DFT results

- C4H5O2N3 (P1): HSE06+D3 theoretical bandgap energy 4.01 eV
- CaMnSn (P4/nmm): r²SCAN+rVV10 density 4.77 g/cm³, formation energy with respect to competing phases -37 meV atom⁻¹, cohesion energy 3.60 eV atom⁻¹
- layered LiTiO$_2$: DFT-r2SCAN theoretical bandgap energy 0.00 eV
- Sr(N$_3$)$_2$ (strontium azide) (I4/mmm): DFT-r2SCAN density 2.58 g/cm³, cohesion energy 4.55 eV atom⁻¹ [expt.: Sr(N3)2 (Fddd): density = 2.73 g/cm³]
- Sr$_2$Pd$_3$Ag (P6$_3$/mmc): a learned potential, quasi-harmonic to first order, on a structure that the potential relaxed and DFT didn't direction-averaged linear CTE at room temperature (MLIP) 15.3 ppm/K, mean α$_L$ (ML potential, 300–1000 K) 15.6 ppm/K, MLIP-predicted mode-averaged Gruneisen parameter at room temperature 1.89, constant-volume temperature derivative of pressure at room temperature from a machine-learned force field 3.69 MPa/K, linear thermal expansion coefficient along the a axis at room temperature from a machine-learning potential 15.2 ppm/K, coefficient of thermal expansion in the b direction at room temperature calculated with a machine learning interatomic potential 15.2 ppm/K
- CsIBrF (P4mm): r²SCAN+rVV10 cell volume per atom 34.9 Å3/atom
- LiInSe$_2$ (lithium indium diselenide) (R$\bar{3}$m): r²SCAN+rVV10 with independent particles and r²SCAN+rVV10's gap, where absorption reaches 1 per μm (remark: by direct transitions alone, 1.02 eV above the indirect gap) photon energy at which the absorption coefficient reaches 1 μm⁻¹ 2.27 eV
- HgBr$_2$ (mercuric bromide) (P4$_2$/nmc): HSE06+D3 theoretical bandgap energy 2.43 eV [expt.: HgBr2 (Cmc21): band gap = 3.5 eV (end member of Hg(Br,I)2 series)]